First-principles data

PET-MAD-S 1.6 (machine-learned potential) run on SnGe2Si3N8 (Pm), -1.2% biaxial strain in the (010) plane finished: volume = 11.7 Å³ per atom
GLLB-SC run on K2AgAlCl6 (potassium silver aluminum chloride) (Fm-3m) (remark: doubtful) finished: hole mass (harmonic mean over directions) = 1.052 m_e
hybrid DFT (HSE06) run on YAlN2 (yttrium aluminum nitride) (P3m1) finished: theoretical band gap = 2.92 eV
WC run on Bi2RuLaO6 (bismuth ruthenium lanthanum oxide) (R3) finished: net magnetic moment = 0.10 μB per atom
non-SCC DFTB (tight binding) run on 4H-SiC (P63mc), +0.8% [1-100] uniaxial strain finished: energy relative to the unstrained cell = 0.914 meV/atom, uniaxial stress, positive in tension = 3.426 GPa
DFT (LDA) run on η2-AlCu, (001) in-plane biaxial strain of +1.2% finished: longest distance from Al to its first shell of neighbours = 2.996 Å, strain normal to the (001) plane = -0.872 %
DFT-PBE run on YSc2In2N5 (yttrium scandium indium nitride) (Immm), (001) in-plane biaxial strain of +1.6% finished: volume = 13.1 Å³ per atom
LAK run on W-Pt-Al compound W6PtAl (Pm-3) finished: density of states within about 0.2 eV of the Fermi level = 0.321 states/eV per atom